formula; space group; case; functional; remark; result; experiment
Si4CGe3; Amm2, no. 38; -; r2SCAN; -; electronic DOS in a window of about ±0.2 eV centered on the Fermi energy 0.093 states/eV per atom; -
ScNb3; P2/m; -; PBE; -; electronic DOS in a window of about ±0.2 eV centered on the Fermi energy 1.385 states/eV per atom; -
titanium nitride; -; -; r2SCAN; -; "electronic DOS in a window of about ±0.2 eV centered on the Fermi energy 0.409 states/eV per atom; average Fermi velocity 7.289 10⁵ m/s"; -
InScAsI; P-6m2; at 2 GPa; rev-vdW-DF2; -; electronic DOS in a window of about ±0.2 eV centered on the Fermi energy 0.522 states/eV per atom; -
hafnium nitride; P63/mmc, no. 194; -; RPBE; -; "electronic DOS in a window of about ±0.2 eV centered on the Fermi energy 0.376 states/eV per atom; average Fermi velocity 4.957 10⁵ m/s; isotropic shear modulus μ (Hill approximation) 125.2 GPa; polycrystalline Young's modulus (Hill) 318.9 GPa; ΔE relative to the B1 phase 339.0 meV atom⁻¹; VRH Poisson's ratio 0.273"; "HfN (cubic, Fm-3m): shear modulus = 202 GPa, Poisson's ratio = 0.25; HfN (rock salt, Fm-3m): Young's modulus = 498 GPa (orientation average from single-crystal elastic constants)"
PbSnGe2; Pmm2, no. 25; uniaxially strained by +0.8% along [001]; PBE; -; "electronic DOS in a window of about ±0.2 eV centered on the Fermi energy 0.208 states/eV per atom; strain-induced change in total energy 0.176 meV atom⁻¹; uniaxial tensile stress (negative in compression) 0.309 GPa"; -
mercurous fluoride; P63mc, no. 186; -; r2SCAN; -; "electronic DOS in a window of about ±0.2 eV centered on the Fermi energy 0.265 states/eV per atom; average Fermi velocity 7.439 10⁵ m/s"; -
ZnPb2Te3; I4/mmm, no. 139; pressure: 1 GPa; TPSS; doubtful; electronic DOS in a window of about ±0.2 eV centered on the Fermi energy 0.072 states/eV per atom; -
PbSi3; C2/m, no. 12; -; PBE; doubtful; electronic DOS in a window of about ±0.2 eV centered on the Fermi energy 0.049 states/eV per atom; -
VTiSe2Te2; -; 2D slab; PBEsol; -; "electronic DOS in a window of about ±0.2 eV centered on the Fermi energy 0.572 states/eV per atom; spin polarization near the Fermi level 37.19 %; highest spin magnetic moment among all atomic sites 1.143 μB"; -
SnNiCuAg; R3m, no. 160; pressure: 10 GPa; LDA; -; electronic DOS in a window of about ±0.2 eV centered on the Fermi energy 0.397 states/eV per atom; -
Ti2CS2; I4/mmm; -; optB88-vdW; -; electronic DOS in a window of about ±0.2 eV centered on the Fermi energy 0.308 states/eV per atom; -